Formula  Space group  Theory  Result
GaAuZr2  P4/mmm  r²SCAN  DOS at the Fermi level 0.93 per eV per atom
Al2PtNi  P4/mmm  r²SCAN  mean imaginary part of the interband dielectric function from 800 to 2500 nm 10